DFT results

compound  symmetry  functional  remark  calculated band gap [eV]
lithium chromium neptunium sulfide Li3Cr2NpS6  C2/m  HSE06 hybrid DFT  -  1.6
Mg4B6O13  I-43m  HSE06 hybrid DFT  -  6.7
HoErNCl3  C2/m  HSE06 hybrid DFT  4f levels left out  3.1
RbGe3NbO9  P-6c2  HSE06 hybrid DFT  -  5.1
Cs3(B12H12)Br  R-3m  HSE06 hybrid DFT  -  6.0
InTeS  Cmcm  HSE06 hybrid DFT  -  0.0
strontium copper zinc silicide Sr2CuZn4Si3  P-4m2  r2SCAN meta-GGA  -  0.0
Ni2AgGa  P4/mmm  r2SCAN meta-GGA  -  0.0